Simulation summary

Formula	Symmetry	Case	Functional	Remark	Volume [Å³ per atom]
CaV2O6	C2/m	-4.5% (001) biaxial strain	PBEsol	doubtful: two programs disagree under PBEsol	14
BaNiAs2	Cmcm	-	HSE06	-	21
La2CoCuC	P4/mmm	-	HISS	-	20
Sr2ZrTiO6	C2/m	+1.6% (001) biaxial strain	r2SCAN	-	13